First-principles data

Cu3ZnO4 (Fm-3m) was studied in r2SCAN, where its ΔEf equals -0.71 eV atom⁻¹.
Li2InAlTe4 (Pc) was studied in HSE06, where its calculated band-gap energy equals 2.51 eV.
The (100) surface of ScAgSn (F-43m) was studied in r2SCAN, where its work function φ equals 3.73 eV.
MgNi2GeO5 (C2/m) was studied in r²SCAN+U, where its maximum on-site magnetic moment equals 1.70 μ_B, its μ0M equals 0.00 T and its energetic preference for ferromagnetism over the lowest-lying alternative ordering equals -51.7 meV per magnetic atom.